Formula  Symmetry  System  Method  Density of states within about 0.4 eV of the Fermi level [states/eV per atom]
rutile-type iridium dioxide  -  -  GGA-PBEsol  0.466
CaAu8Al4  C2/m, #12  neutral interstitial aluminum, simulation box of 26 atoms  v2-sregTM  0.301